First-principles data

When tetragonal NbGe2 (I4/mmm, No. 139) is calculated with HSE06, the V/N is 16.1 A^3/atom.